DFT results

Experimentally, PbZrO3 (Pm-3m) has a = 4.16 Å (cubic perovskite, paraelectric, 523 K). Calculations on cubic PbZrO3 (Pm-3m) with PBE yield an average nearest-neighbour interatomic distance of 2.262 Å, an a-axis lattice constant of 4.177 Å and an average Zr-site bond length (6 nearest neighbors) of 2.089 Å.
Calculations on BaBiFeO₆Sr (F4̄3m) (+1% uniaxial strain along [110], other dimensions held) with PBEsol (remark: not the ground state) yield an average nearest-neighbour interatomic distance of 2.089 Å, a minimum distance from Sr to its nearest neighbors of 2.774 Å and a distance from Sr to its farthest first-shell neighbor of 3.039 Å.
With r2SCAN, we obtain for ZrTiSi4 (C2/m) (+1% biaxial strain in the (010) plane, other dimensions held) an average nearest-neighbour interatomic distance of 2.529 Å, a minimum distance from Si to its nearest neighbors of 2.341 Å and a distance from Si to its farthest first-shell neighbor of 2.914 Å.
Calculations on AlGaSb₂ (P3m1) (-1.5% biaxial strain in the (10-10) plane, other dimensions held) with PBEsol yield an average nearest-neighbour interatomic distance of 2.623 Å, a minimum distance from Ga to its nearest neighbors of 2.611 Å and a distance from Ga to its farthest first-shell neighbor of 2.636 Å.
With r2SCAN, we obtain for Ge₃HfO₈ (P4̄2m) (on the lattice of HfSn3O8) an average nearest-neighbour interatomic distance of 1.906 Å and an average Ge-site bond length (4 nearest neighbors) of 1.905 Å.
Calculations on MnO₆Ti₂Zn (R3) (+1.5% shear strain between [1-100] and [11-20]) with PBE yield an average nearest-neighbour interatomic distance of 1.927 Å, a minimum distance from Ti to its nearest neighbors of 1.886 Å and a distance from Ti to its farthest first-shell neighbor of 2.123 Å.
With PBE, we obtain for Al₂GaInO₆ (P6̄m2) (on the lattice of Sc2InGaO6) an average nearest-neighbour interatomic distance of 2.064 Å and an average Al-site bond length (6 nearest neighbors) of 2.171 Å.
With PBEsol, we obtain for a sheet of MoSTe (-1.5% biaxial strain in its plane) an average nearest-neighbour interatomic distance of 2.495 Å, a thickness between the outermost atoms of 3.405 Å, a minimum distance from Mo to its nearest neighbors of 2.400 Å and a distance from Mo to its farthest first-shell neighbor of 2.686 Å.
With LDA, we obtain for NaCl-type SSn (on the lattice of SnSe) an average nearest-neighbour interatomic distance of 2.944 Å and an average S-site bond length (6 nearest neighbors) of 2.944 Å.
Calculations on scheelite-type AgTcO4 (I41/a) (+3% uniaxial strain along [001], other dimensions held) with r2SCAN yield an average nearest-neighbour interatomic distance of 1.866 Å, a minimum distance from Ag to its nearest neighbors of 2.566 Å and a distance from Ag to its farthest first-shell neighbor of 2.576 Å.
With r2SCAN, we obtain for FeMn₅Sn₂ (Amm2) (on the lattice of Mn5FeGe2) an average nearest-neighbour interatomic distance of 2.611 Å and an average Sn-site bond length (12 nearest neighbors) of 2.717 Å.
Calculations on Ga₂Ru (Fddd) (on the lattice of RuAl2) with r2SCAN yield an average nearest-neighbour interatomic distance of 2.574 Å and an average Ga-site bond length (10 nearest neighbors) of 2.646 Å.
Calculations on Mg3B5C (Amm2) (+2.4% biaxial strain in the (010) plane, other dimensions held) with PBE yield an average nearest-neighbour interatomic distance of 1.986 Å, a minimum distance from B to its nearest neighbors of 1.687 Å and a distance from B to its farthest first-shell neighbor of 1.822 Å.
Calculations on Al₆GaP₇ (R3m) (+3% uniaxial strain along [1-100], other dimensions held) with PBEsol yield an average nearest-neighbour interatomic distance of 2.381 Å, a minimum distance from P to its nearest neighbors of 2.374 Å and a distance from P to its farthest first-shell neighbor of 2.411 Å.
With r2SCAN, we obtain for BeF₄NaRb (P6₃) (on the lattice of KNaBeF4) an average nearest-neighbour interatomic distance of 1.797 Å and an average Rb-site bond length (9 nearest neighbors) of 2.881 Å.
Calculations on Mo₃N₂Ti (Imm2) (+1.5% shear strain between [010] and [100]) with PBEsol yield an average nearest-neighbour interatomic distance of 2.065 Å, a minimum distance from Mo to its nearest neighbors of 2.069 Å and a distance from Mo to its farthest first-shell neighbor of 2.117 Å.
With PBE, we obtain for Ni₅Pt (P2/m) (+2.25% uniaxial strain along [010], other dimensions held) an average nearest-neighbour interatomic distance of 2.508 Å, a minimum distance from Ni to its nearest neighbors of 2.473 Å and a distance from Ni to its farthest first-shell neighbor of 2.664 Å.
With PBEsol, we obtain for rock-salt NSc (Fm3̄m) (-2.4% uniaxial strain along [110], other dimensions held) an average nearest-neighbour interatomic distance of 2.206 Å, a minimum distance from N to its nearest neighbors of 2.206 Å and a distance from N to its farthest first-shell neighbor of 2.232 Å.
Calculations on Fe₃N₄ (Fd3̄m) (on the lattice of Fe3O4) with PBE yield an average nearest-neighbour interatomic distance of 1.973 Å and an average N-site bond length (4 nearest neighbors) of 2.005 Å.
Calculations on a sheet of Re2Se3Te with PBE yield an average nearest-neighbour interatomic distance of 2.553 Å, a thickness between the outermost atoms of 3.688 Å, an a-axis lattice constant of 3.218 Å, a lattice parameter b of 6.052 Å and an average Re-site bond length (6 nearest neighbors) of 2.599 Å.
With rev-vdW-DF2, we obtain for GeSb₄Se₄ (P3̄m1) (on the lattice of GeSb4Te4) an average nearest-neighbour interatomic distance of 2.923 Å and a Se-site bond distance averaged over the first neighbor shell of 2.977 Å.
Calculations on A15 GaV₃ (+2% biaxial strain in the (001) plane, other dimensions held) with PBE yield an average nearest-neighbour interatomic distance of 2.466 Å, a minimum distance from Ga to its nearest neighbors of 2.699 Å and a distance from Ga to its farthest first-shell neighbor of 2.719 Å.
Calculations on C15 TaV2 (Fd-3m) (on the lattice of HfV2) with r2SCAN yield an average nearest-neighbour interatomic distance of 2.726 Å and an average Ta-site bond length (16 nearest neighbors) of 3.056 Å.
With PBE, we obtain for cubic Mn3Ga (Fm-3m) (+1% biaxial strain in the (001) plane, other dimensions held) (remark: not the ground state) an average nearest-neighbour interatomic distance of 2.507 Å, a minimum distance from Mn to its nearest neighbors of 2.507 Å and a distance from Mn to its farthest first-shell neighbor of 2.507 Å.